Calculated properties

titanium tantalum oxide (TiTa3O6) (space group R-3) by r²SCAN+SOC -> valence spin splitting 0.00 meV, valence spin splitting coefficient α 0.00 eV Å, conduction spin splitting 0.00 meV, conduction spin splitting coefficient α 0.00 eV Å
C7H15NaO7Te (space group P2_1) by r²SCAN+SOC -> valence spin splitting 0.00 meV, conduction spin splitting 0.00 meV
RbF·2H2O (space group Pmc2_1) by r²SCAN+SOC -> valence spin splitting 0.00 meV, conduction spin splitting 0.00 meV
NbFeSb (space group F-43m) by r²SCAN+SOC -> valence spin splitting 0.00 meV, conduction spin splitting 0.00 meV
KBaLaF6 (space group P-6) by r²SCAN+SOC -> valence spin splitting 0.00 meV, conduction spin splitting 0.00 meV
C20H22Ag2F12O4S4 (space group P-1) by r²SCAN+SOC -> valence spin splitting 0.00 meV, valence spin splitting coefficient α 0.00 eV Å, conduction spin splitting 0.00 meV, conduction spin splitting coefficient α 0.00 eV Å
Ba2MgS3 (space group Pnma) by r²SCAN+SOC -> valence spin splitting 0.00 meV, valence spin splitting coefficient α 0.00 eV Å, conduction spin splitting 0.00 meV, conduction spin splitting coefficient α 0.00 eV Å
calcium niobium nitride (Ca2NbN3) (space group Cmce) by r²SCAN+SOC -> valence spin splitting 0.00 meV, valence spin splitting coefficient α 0.00 eV Å, conduction spin splitting 0.00 meV, conduction spin splitting coefficient α 0.00 eV Å
CaAgScTe3 (space group P21/m) by r²SCAN+SOC -> valence spin splitting 0.00 meV, valence spin splitting coefficient α 0.00 eV Å, conduction spin splitting 0.00 meV, conduction spin splitting coefficient α 0.00 eV Å
BaCO3 (space group C2/m) by r²SCAN+SOC -> valence spin splitting 0.00 meV, valence spin splitting coefficient α 0.00 eV Å, conduction spin splitting 0.00 meV, conduction spin splitting coefficient α 0.00 eV Å
MgAl2Se2S2 (space group R-3m) by r²SCAN+SOC -> valence spin splitting 0.00 meV, valence spin splitting coefficient α 0.00 eV Å, conduction spin splitting 0.00 meV, conduction spin splitting coefficient α 0.00 eV Å
Cs2NbSeS2 (space group C2/m) by r²SCAN+SOC -> valence spin splitting 0.00 meV, valence spin splitting coefficient α 0.00 eV Å, conduction spin splitting 0.00 meV, conduction spin splitting coefficient α 0.00 eV Å
TaAsPCl13 (space group Cmc2_1) by r²SCAN+SOC -> valence spin splitting 2 meV, conduction spin splitting 2 meV, conduction spin splitting coefficient α 0.05 eV Å
cesium indium tin bromide (CsInSnBr6) (space group P312) by r²SCAN+SOC -> valence spin splitting 64 meV, conduction spin splitting 0.00 meV
ThH2Se (space group Pmmn) by r²SCAN+SOC -> valence spin splitting 0.00 meV, valence spin splitting coefficient α 0.00 eV Å, conduction spin splitting 0.00 meV, conduction spin splitting coefficient α 0.00 eV Å
2H-MoS2 (space group P6_3/mmc) by r²SCAN+SOC -> valence spin splitting 0.00 meV, valence spin splitting coefficient α 0.00 eV Å, conduction spin splitting 0.00 meV, conduction spin splitting coefficient α 0.00 eV Å